Computed values

crystal	space group	system	method	remark	result
CdPbSSe	R3m, No. 160	-	PET-OMAD-S (machine-learned potential)	-	bulk modulus 63 GPa
LaRu₂Si₂	I4/mmm, No. 139	-	DFT-PBE	-	average volume per atom 18 Å³ per atom
BaMg₂Pb₂	P4/nmm, No. 129	-	AM05	doubtful	mean density of states in a window of roughly ±0.2 eV centred on E_F 0.240 states/eV per atom
Sn₃Ge₃N₈	Pm, No. 6	-3% biaxial strain in the (001) plane, other dimensions held	DFT (LDA)	-	computed direct band gap 1.107 eV